[SevenNet-l3i5 (machine-learned potential)] Cs3KTe2Cl8I4 (P-4m2) (remark: doubtful: the cell and its end members may not have kept one structure): energy of mixing from Cs2TeCl4I2 and K2TeCl4I2 in the I4/mmm structure = 2.025 meV/atom